Q: What does r2SCAN ΔSCF give for an O atom (neighbours Zn at 1.94 Å (which has 4 O), Zn at 1.98 Å (4 O), Zn at 2.02 Å (3 O), Zn at 2.07 Å (4 O); 2.95 Å from the defect) at an O vacancy holding one H (charge +1; as H on metal; the missing O was bonded to 1 In and 3 Zn; nearest metals Zn at 2.0 Å, Zn at 2.2 Å, In at 2.6 Å, Zn at 2.7 Å and Zn at 3.2 Å) in In-Zn-O in the amorphous phase (In:Zn at. ratio 1:5) (remark: not checked against measurements; a learned potential made the glass; without the cell's charged background, about 0.2 eV higher per unit of positive charge)?
A: The O 1s core-level shift (CLS) from the mean O binding energy in the pristine film is -0.04 eV.

Q: What does DFT-r2SCAN give for an added Ta atom in a-SiN:H (H content 20 at.%) (energetically preferred site of each cell, arithmetic mean over cells) (remark: not checked against measurements; the glass is a bond-switching model; the guest binds to a flaw of the glass in some cells)?
A: The ε(4+/2+) − Ev is 0.53 eV.

Q: What does r2SCAN+rVV10 on rev-vdW-DF2 geometries give for an ordered monolayer of the thiol C4H10S (R-SH → RS* + ½ H2, R = butyl) on Ta-terminated (0001) face of θ-TaN (remark: this kind of calculation missed its lab check)?
A: The SAM packing density with the lowest energy per adsorbate (3.84 vs 4.48 vs 5.38) is 4.48 molecules/nm².

Q: What does ωB97M-V/SMD//B3LYP-D4 give for the second intermediate in the aqueous cleavage of the Zr-O bond of Zr(OSiH3)2(OH)-OSiH3 (a cluster model of a silicate of Zr) by F⁻ (3 further explicit waters, etchant at 1 mol/L, a path on which the metal first binds the new group; at this point: with the bond whole and a new group other than water on the metal)?
A: The bond order (Wiberg) of the Zr–O linkage to the departing fragment is 0.27, the charge of the central Zr in Knizia's intrinsic atomic orbital scheme is 1.71 e, the partial charge on the leaving oxygen from intrinsic atomic orbital analysis is -0.86 e and the Wiberg bond index of the newly formed Zr–F bond is 0.59.

Task: estimate the HSE06-D3//r2SCAN+rVV10 result for SiH2(NHtBu)2 adsorbed on hydroxylated β-Ga2O3(010), with 5.8 terminal OH and 5.8 bridging OH per nm² (associative (non-dissociative) adsorption at 0.49 nm⁻²) (remark: not checked against measurements).
Answer: adsorption energy, negative when adsorption is favourable -1.17 eV

Task: estimate the PW6B95-D3(BJ)//ωB97X-D3(BJ) result for the gas-phase ligand-exchange reaction MoOCl3 + Zn(C2H5)2 → MoO(C2H5)Cl2 + Zn(C2H5)Cl (remark: not checked against measurements).
Answer: ΔH_rxn at 298 K -84.2 kJ/mol

Task: estimate the r2SCAN+rVV10 result for the reaction Si-O + CH3OH → Si-OCH3 + H-O of one molecule with one Si-O bond in methyl-terminated OSG (SiCOH) with Me/Si ≈ 0.33 (Si30C10O55H30 cell) (in the pre-reactive complex for attack at Si in 4-fold O coordination, at a typical 1.62 Å bond to a leaving O that links 2 Si at an angle of 136°) (remark: the glass is a bond-switching model).
Answer: d(Si–O) between the attacked and leaving atoms 1.62 Å, separation between the Si under attack and the incoming molecule's O 2.86 Å, distance between the O of the molecule and the transferred H 0.97 Å and distance between the leaving-group oxygen and the transferring hydrogen 2.84 Å

Task: estimate the DD-r2SCAN result for fluorine at an interstitial site adjacent to fluorine at an interstitial site (F_i–F_i) in InGaZnO4 (#10) (cation-ordered structure, total magnetic moment 0 μB for q = 0 and 1 μB for q = -1, metastable configuration at q = 0) (remark: it has rearranged away from the named sites; one charge is never the lowest (negative U)).
Answer: mass-weighted lattice relaxation ΔQ between the 0 and -1 charge states 10.51 amu^½ Å and max. atomic displacement, 0/-1 1.76 Å